Simulation summary

monoclinic (P21/c) HfO2 with Dy on 12.5% of the cation sites and compensating vacancies on 3.12% of the O sites, stress-free, one quasi-random Hf28Dy4O62 cell | HSE06 on r2SCAN+rVV10 geometries (remark: not checked against measurements) | energy difference from the polar Pca2_1 phase, E − E(Pca2_1) -42.0 meV per formula unit
dual cation-doped m-ZrO₂ (P21/c) with Y on 12.5% and Si on 6.25% of cation sites and charge-compensating vacancies on 3.12% of O sites, no applied stress, one SQS realization with cell contents Zr₂₆Y₄Si₂O₆₂ | HSE06 on r2SCAN+rVV10 geometries (remark: not checked against measurements; the monoclinic phase is strongly distorted) | energy difference from the polar Pca2_1 phase, E − E(Pca2_1) -32.5 meV per formula unit
Sn-doped tetragonal HfO₂ (P42/nmc) with 18.8% of the cation sites substituted, no applied stress, one SQS realization with cell contents Hf₂₆Sn₆O₆₄ | DFT (LDA) (remark: the same calculation in r2SCAN+rVV10 missed its lab check; the tetragonal cell is distorted, and is tetragonal only on average) | energy difference from the polar Pca2_1 phase, E − E(Pca2_1) 51.6 meV per formula unit
antipolar orthorhombic (Pbca) Hf0.5Zr0.5O2 with Mg on 3.12% of the cation sites and compensating vacancies on 1.56% of the O sites, stress-free, one quasi-random Zr16Hf15MgO63 cell | r2SCAN+rVV10 (remark: not checked against measurements) | energy difference from the polar Pca2_1 phase, E − E(Pca2_1) -13.4 meV per formula unit
dual cation-doped m-HfO₂ (P21/c) with Gd on 12.5% and Ti on 6.25% of cation sites and charge-compensating vacancies on 3.12% of O sites, no applied stress, one SQS realization with cell contents Hf₂₆Gd₄Ti₂O₆₂ | DFT (LDA) (remark: not checked against measurements; the polar phase is strongly distorted) | energy difference from the polar Pca2_1 phase, E − E(Pca2_1) -16.5 meV per formula unit
ZrO₂ in the tetragonal P42/nmc structure with Ca replacing 3.12% of the cations, charge-balanced by vacancies on 1.56% of the O sites, no applied stress, one SQS realization with cell contents Zr₃₁CaO₆₃ | DFT-r2SCAN (remark: the same calculation in r2SCAN+rVV10 missed its lab check) | energy difference from the polar Pca2_1 phase, E − E(Pca2_1) 18.8 meV per formula unit
monoclinic P21/c ZrO₂ doped with 9.38% Ge on the cation sites, no applied stress, one SQS realization with cell contents Zr₂₉Ge₃O₆₄ | r2SCAN+rVV10 (remark: not checked against measurements; the polar phase is strongly distorted) | energy difference from the polar Pca2_1 phase, E − E(Pca2_1) -24.2 meV per formula unit
monoclinic Hf₀.₅Zr₀.₅O₂, space group P21/c, doped with cobalt (3.12% of cation sites) and containing 1.56% compensating oxygen vacancies, no applied stress, one SQS realization with cell contents Zr₁₆Hf₁₅CoO₆₃ | DFT (LDA) (remark: not checked against measurements) | energy difference from the polar Pca2_1 phase, E − E(Pca2_1) -44.4 meV per formula unit